DFT results

Q: What does DFT-r2SCAN give for Sc2SSe2 [Immm]?
A: The compression modulus is 56 GPa.

Task: estimate the DFT-PBEsol result for YScSbAsO8 [I-4m2].
Answer: compression modulus 145 GPa

Task: estimate the PET-OMat-S (machine-learned potential) result for Ga2Al5P4Bi3 [R3m].
Answer: compression modulus 53 GPa

Task: estimate the MACE-MPA-0 (machine-learned potential) result for Mg4As2O [I4/mmm].
Answer: compression modulus 80 GPa

Task: estimate the DFT-HSE06 result for ordered Hf1.5Ti0.5Rh [P4mm].
Answer: compression modulus 160 GPa

Q: What does PET-OMAD-S+D3(BJ) (machine-learned potential) give for MgHg2Zn5S8 [P3m1]?
A: The compression modulus is 72 GPa.

Q: What does DFT-PBEsol give for ScZrAl [I4mm]?
A: The compression modulus is 89 GPa.

Q: What does MACE-MPA-0 (machine-learned potential) give for MgZnSn2O6 [Imm2]?
A: The compression modulus is 68 GPa.

Q: What does DFT-r2SCAN give for MgZr3 [Cmcm]?
A: The compression modulus is 79 GPa.

Q: What does MACE-MPA-0 (machine-learned potential) give for AgMgZn4 [P-6]?
A: The compression modulus is 59 GPa.

Q: What does DFT-r2SCAN give for fluorite-type SrF2 (started as fluorite)?
A: The compression modulus is 75 GPa.
Experimentally, SrF2 (Fm-3m) has a bulk modulus of 68.08 GPa (fluorite, 300 K, isothermal, ultrasonic pulse).

Q: What does DFT-HSE06 give for NbVW2 [P4/mmm]?
A: The compression modulus is 259 GPa.